| Crystal | Case | Theory | Remark | Result |
|---|---|---|---|---|
| Ti–N bond scission by HF(aq) in the TiF3-NH2 cluster model of an oxidized Ti nitride surface | 3 additional explicit water molecules, 1 M etchant, pathway in which the metal first binds the incoming group | ωB97M-V/C-PCM//B3LYP-D4 | this method missed its lab check; includes the metal's uptake of water; the metal may hold too few waters | ΔG of the reactant complex vs. separated reactants (25 °C) -106.8 kJ/mol; Gibbs free energy of the first transition state (Ti-F bond formation and H transfer) relative to the separated reactants at 25 °C -71.7 kJ/mol; ΔG of the intermediate vs. separated reactants (bond intact, new ligand other than H2O on the metal, 25 °C) -140.7 kJ/mol; ΔG(isolated reactants → transition state 2) for cleavage of the Ti–N bond at 25 °C -76.0 kJ/mol; Gibbs free energy of the product complex relative to the separated reactants at 25 °C -148.4 kJ/mol |
| reaction of the F⁻ anion with YCl2(H2O)–OY(OH)2(H2O) (model compound for Y2O3) that cleaves the Y–O linkage in water | 3 additional explicit water molecules, 1 M etchant, pathway in which the metal first binds the incoming group | ωB97M-V/C-PCM//B3LYP-D4 | this method missed its lab check; includes the metal's uptake of water; the metal may hold too few waters; forms with a further bridge, which can be much lower, were left out | ΔG of the intermediate vs. separated reactants (bond intact, new ligand other than H2O on the metal, 25 °C) -213.1 kJ/mol; Gibbs free energy of TS2 (Y–O bond cleavage with H transfer) relative to the separated reactants at 25 °C -144.0 kJ/mol; Gibbs free energy of the product complex relative to the separated reactants at 25 °C -149.0 kJ/mol |
| Ge adatom on Pd(100) | - | RPBE | not checked against measurements; the slab's magnetism may be an artefact | adatom binding energy relative to the free atom (negative = bound) -5.274 eV |
| α-quartz SiO2(0001) with 9.7 geminal silanols per nm² | ordered monolayer of the aminosilane C10H12F5NSi (O-H* + R-SiMe2(NMe2) → O-SiMe2R* + HNMe2, R = pentafluorophenyl), 2.44 molecules per nm², 2 per cell | optB88-vdW on rev-vdW-DF2 geometries | this kind of calculation missed its lab check; such changes were mostly too negative | coating-induced work function change Δφ from the vacuum level shift under flat-band conditions -0.09 eV |